First-principles data

With DD-r2SCAN, we obtain for a N-on-Si antisite in β-silicon nitride (lowest-energy configuration for each charge state) (remark: not checked against measurements) a relaxation volume ΔV_rel of the 0 charge state of -5.7 Å^3.